Simulation summary

| compound | system | functional | remark | Ga 1s BE shift (initial state only) vs. mean Ga BE of the defect-free film [eV] | initial-state Ga 1s core-level binding energy shift relative to the same atom in the defect-free structure [eV] |
|---|---|---|---|---|---|
| amorphous-phase InGaZnO4 | Ga atom (bonded to 5 O; 4.00 Å from the defect) at an O vacancy holding one H (charge +1; as H on metal; the missing O was bonded to 1 Ga and 3 Zn; nearest metals Zn at 1.8 Å, Zn at 1.9 Å, Zn at 2.6 Å, Ga at 3.0 Å and In at 3.4 Å) | r2SCAN meta-GGA | not checked against measurements; a learned potential made the glass; without the cell's charged background, about 0.2 eV higher per unit of positive charge; with the core hole its sign may differ | 0.08 | -0.03 |